DFT results

Q: What does rev-vdW-DF2 give for Rh(cyclo[CH2CH2CHCHCH2CHCHCH])Cp adsorbed on Rh(211) (remark: some starts fell apart, so it may be short-lived)?
A: The minimum Rh-Rh bond length between adsorbate and surface is 2.57 angstrom, the d_min(C–Rh), adsorbate C to surface Rh is 2.10 angstrom, the max. C-C bond length (adsorbate) is 1.55 angstrom and the Rh–C bond length in the adsorbate is 2.14 angstrom.